First-principles data

Q: What does r2SCAN meta-GGA give for Sr$_2$ZnO$_2$Cl$_2$ (C2/m, No. 12)?
A: The mean distance between the chlorine site and the 5 closest atoms is 3.136 Å.